crystal; space group; method; electronic permittivity by r2SCAN
MgAl2SiP4; Pmc21; DFT-r2SCAN; 7.57